First-principles data

When ordered Cd<sub>0.5</sub>Hg<sub>0.5</sub>Se in R3m is calculated with PBEsol, the formation enthalpy is -0.40 eV per atom.